First-principles data

Crystal & Space group & Case & Functional & Remark & Result \\
\hline
orthorhombic CoZnSiO$_{4}$ & Imma, no. 74 & -2% (100) biaxial strain & PET-OMat-S (machine-learned potential) & - & E(ε) − E(0) 9.003 meV per atom; mean in-plane normal stress in the tension-positive convention -7.130 GPa \\
hexagonal ScPbPBr$_{2}$ & P-6m2, no. 187 & in the ScPbPI$_{2}$ lattice & rVV10 & doubtful & electron band mass 0.36 m_e \\
rhombohedral Sn$_{3}$GeSi & R3m, no. 160 & - & PET-OMat-S (machine-learned potential) & without LO-TO splitting & highest Γ-point phonon frequency 350 cm^-1 \\
trigonal ZnSnS$_{3}$ & P3m1, no. 156 & initially P3m1 & PET-OMat-S+D3(BJ) (machine-learned potential) & - & heat of formation -0.55 eV per atom \\
SiSn & P-3m1 & - & PBE & - & calculated density 4.429 g/cm³; average nearest-neighbor distance 2.566 Å; cell length a 4.203 Å; c-axis length 7.194 Å; avg. NN distance at the Sn site (4 neighbors) 2.724 Å \\
hexagonal Zr$_{2}$Nb$_{3}$N$_{5}$ & P-6m2, no. 187 & in the Ti$_{2}$Nb$_{3}$N$_{5}$ lattice & PBE & - & average DOS within approximately ±0.2 eV of the Fermi level 0.304 states/eV per atom \\
trigonal AlBN$_{2}$ & P3m1, no. 156 & - & LAK & - & electron band mass 0.51 m_e \\
InS (indium monosulfide) & - & two-dimensional (2D) nanosheet, in the InSe lattice & PBEsol & - & lowest Γ-point phonon frequency excluding acoustic modes (imaginary reported as negative) 42.09 cm^-1 \\